Calculated properties

1. orthorhombic SnPbCa2Po3Te (Pmmm): r2SCAN+rVV10 E_form -1.0 eV per atom
2. monoclinic Mo2Mg6O9 (C2/m): r2SCAN+U mass density 4.62 g/cm^3, ΔE vs. competing phases 31 meV atom⁻¹
3. triclinic CoSb2Te5 (P1): r2SCAN+rVV10 E_form -0.1 eV per atom
4. hexagonal In3Rh2Zr3 (P-62m): r2SCAN+DMFT at 600 K with a fixed double counting magnetic-ion contribution to the states at the poorer edge of the DMFT gap (0 if there is no gap or a wide band sets it) 0.00 %
5. orthorhombic GaFe2Y6 (Immm), double counting: fixed, bands: r2scan, kelvin: 600: r2SCAN+DMFT at 600 K with a fixed double counting, paramagnetic paramagnetic DMFT band gap 0.0 eV, effective mass enhancement from dynamical mean-field theory 1.35, DMFT Sommerfeld coefficient per mole of formula units 35.7 mJ/(mol K²), largest long-lived local moment along one axis in paramagnetic DMFT 0.73 Bohr magnetons, max. local √⟨m_z²⟩ (DMFT) 1.93 Bohr magnetons
6. orthorhombic CuTe2Cl (Cmce): DFT-HSE06 calculated Eg (direct) 1.46 eV, calculated band-gap energy (incl. SOC) 1.37 eV; vs measured: CuTe2Cl (P21/c): optical gap = 1.2 eV (single crystal, 298 K, spectral reflectance)
7. orthorhombic Pd8Si (Pmmn): DFT-r2SCAN calculated energy band gap 0.0 eV
8. suolunite (Ca2Si2O5(OH)2·H2O): DFT-HSE06 calculated Eg (direct) 7.07 eV
9. CaGeO4 (P1): DFT-r2SCAN average volume per atom 15 Å³/atom
10. Mn2Co3Si (Cmmm): DFT-r2SCAN magnetization M 1.5 μ_B/atom
11. rhombohedral V3CrAg2S8 (R3m): r2SCAN+rVV10 E_form -0.9 eV per atom
12. orthorhombic MnScSi (Pnma): DFT-r2SCAN maximum on-site magnetic moment 3.36 Bohr magnetons, magnetization 0.00 T, absolute DOS spin polarization at EF 0.00 %
13. hexagonal Zr3O(11-20) surface (P6222): DFT-r2SCAN work function φ 4.0 eV
14. tetragonal NiMn2Ge (I-4m2): DFT-r2SCAN modulus of rigidity 39 GPa, Young's modulus E 105 GPa
15. rhombohedral Ga2Co3 (R-3m): r2SCAN+rVV10 (remark: the magnetic order is undecided) maximum on-site magnetic moment 2.24 Bohr magnetons, magnetization 0.69 T, absolute DOS spin polarization at EF 16 %, FM stabilisation energy against the most favourable competing order 3 meV per magnetic atom
16. Au4PCl (I41/amd): r2SCAN+rVV10 magnetization M 0.0 μ_B/atom